DFT results

wurtzite GaN with Li on 4.17% of the cation sites and Ta on 4.17% of the cation sites (stress-free, one quasi-random Ga44Li2Ta2N48 cell) was studied in r²SCAN+rVV10 (remark: not checked against measurements), where its electromechanical coupling kt² equals 2.1 %.
Within DFT-HSE06, O-site Cl complexed with Zr-site La (Cl(O)–La(Zr)) in monoclinic ZrO₂ in P2₁/c (charge -1, spin 1/2, on the O site with 3 Zr at a mean 2.09 Å, about C1 symmetry, nucleus: O with 4 Zr at 2.13 to 2.23 Å, 2.13 Å from the atom with the most spin) is found to have a principal ¹⁷O hyperfine value (smallest in size) of 2.73 MHz, a principal ¹⁷O hyperfine value (middle in size) of 4.07 MHz, a principal ¹⁷O hyperfine value (largest in size) of -6.03 MHz and a core-polarization part of the isotropic ¹⁷O hyperfine coupling of 0.85 MHz.
Within DFT-PBEsol, randomly distributed Sn_Ta substitutional defects in Ta in Im3̄m (concentration of 3.0 per 100 host sites) is found to have a density of 16.9 g/cm³ and a volume change from the perfect crystal with as many sites (uncertain by 0.5 points or more) of 0.6 %.
Within rev-vdW-DF2, N/WC(0001) (W-terminated, clean), single adatom (remark: the same calculation in r2SCAN+rVV10 missed its lab check on barriers) is found to have a hopping diffusion barrier in the easiest direction of 1.052 eV.
the gas-phase dissociative electron attachment e⁻ + Se(OH)(OtBu) → Se(OtBu)⁻ + OH was studied in r²SCAN-D4//ωB97X-D3(BJ) (remark: not checked against measurements), where its thermochemical threshold energy at 0 K equals 1.06 eV.
The reaction N-Ti(NH2)2(NMe2)* + NH3 → N-Ti(NH2)3* + HNMe2 (co-reactant's ligand exchange; following N-H* + Ti(NMe2)4 → N-Ti(NMe2)3* + HNMe2 and then N-Ti(NMe2)3* + NH3 → N-Ti(NH2)(NMe2)2* + HNMe2 and then N-Ti(NH2)(NMe2)2* + NH3 → N-Ti(NH2)2(NMe2)* + HNMe2; the grafted Ti is bonded to one NH of the surface) on (0001)-oriented beta-Si₃N₄ with surface concentrations of 6.0 NH₂/nm2 and 6.0 NH/nm2 (simulation box cross-sectional area: 1.50 nm2) was studied in r²SCAN+rVV10, where its highest occupied level of the slab (after the step, with any gaseous product gone, relative to vacuum) equals -4.31 eV, its lowest unoccupied level of the slab (after the step, with any gaseous product gone, relative to vacuum) equals -1.35 eV and its change in the cell's outward dipole (after the step, with any gaseous product gone, from the surface before the step) equals 0.10 e Å.
Within r²SCAN+rVV10, the etch step *Ga + *NH2 + HBr(g) → *Ga-Br + NH3(g) (HBr turning NH2 into NH3; once the site has reacted with 1 HBr) on GaN(101̄0) with coadsorbed OH (one on each surface Ga) and H (one on each surface N) (simulation box with 0.99 nm² in-plane area) (remark: other bonds change too) is found to have a length of the new Ga-Br bond in the product of 2.47 Å.
Within r²SCAN+rVV10, antipolar orthorhombic (Pbca) HfO2 with La on 6.25% of the cation sites and compensating vacancies on 1.56% of the O sites (clamped to the polar phase's (001) plane at -2% biaxial strain, in its own lowest orientation, one quasi-random Hf30La2O63 cell) is found to have a volume per cation site of 33.53 Å³ and a mean in-plane stress (positive if tensile) of -0.1 GPa.